3C-SiC (F-43m), +0.75% shear strain between [110] and [001]
functional: DFT-LDA
energy relative to the unstrained structure: 0.455 meV atom⁻¹
shear stress: 1.883 GPa

Hf2S4Se2Sn (P-3m1), +1.8% [0001]/[1-100] shear strain
functional: r2SCAN+D3(BJ)
energy relative to the unstrained structure: 0.188 meV atom⁻¹
shear stress: 0.137 GPa

BiO2Y2 (I4/mmm), [100] axis strained uniaxially by +3%
functional: r2SCAN+SOC
remark: doubtful
energy relative to the unstrained structure: 3.482 meV atom⁻¹

hafnium oxide (P42/nmc), +1.8% [001]/[110] shear strain
functional: TPSS
energy relative to the unstrained structure: 0.391 meV atom⁻¹
shear stress: 0.621 GPa